Simulation summary

| Formula | Method | Remark | Result |
|---|---|---|---|
| tetragonal V3S (110) on top of cubic LaMg (110) | r²SCAN+rVV10 | - | work of separation per unit area 2.34 J m⁻²; d_min (film–substrate) 2.63 angstrom; contact potential difference 0.326 eV |
| hexagonal InN (10-10) on top of monoclinic SrSiO3 (11-1) | r²SCAN+rVV10 | - | work of separation per unit area 0.881 J m⁻²; d_min (film–substrate) 2.24 angstrom; interfacial dipole shift 0.462 eV |
| hexagonal MgB2 (10-10) on top of tetragonal Na2HgO2 (001), coincidence cell 4 | r²SCAN+rVV10 | this method failed a lab check: work of separation | work of separation per unit area 1.99 J m⁻² |
| hexagonal CuScO2 (11-22) on top of orthorhombic Sr2Nb2O7 (010) | r²SCAN+rVV10 | - | work of separation per unit area 1.04 J m⁻²; d_min (film–substrate) 1.85 angstrom; interfacial dipole shift 0.427 eV |